| Formula | Case | Functional | Remark | Result |
|---|---|---|---|---|
| Ge(111), with one H on each top Ge atom | etch step Cl2(g) → Cl (on a further Ge) + Cl (on a further Ge), with the surface's Ge-Ge and Ge-Ge parted, and Ge-H formed (the first reaction of Cl2 near the Ge-Ge back bond of (*Ge)GeCl3; once the site has reacted with 2 HCl), 1.25 nm² cell | HSE06-D3(BJ)//r²SCAN+rVV10 | not checked against measurements | binding energy of the reactant to the surface (negative if bound) -0.29 eV; product energy relative to the separated reactants -0.69 eV |
| bare InN(10-10) surface | reaction In(CH3)3(g) → In(CH3)2* + CH3* (dissociative adsorption; In(CH3)2 goes to the N atom and CH3 to the In atom) at two top atoms that face each other across a trough (bare In and bare N), 1.61 nm² simulation cell | HSE06-D3(BJ)//r²SCAN+rVV10 | not checked against measurements | binding energy before reaction (negative if bound) -2.10 eV; reaction energy from separated reactants to product -2.34 eV |